Calculated properties

GdY3Fe4O12 (Pm)
functional: HSE06
computed least direct gap: 3.65 eV

Ni2Ga (C2/m)
functional: r2SCAN
mean Bader basin volume (Ni): 11.3 Å³
mean Bader basin volume (Ga): 11.4 Å³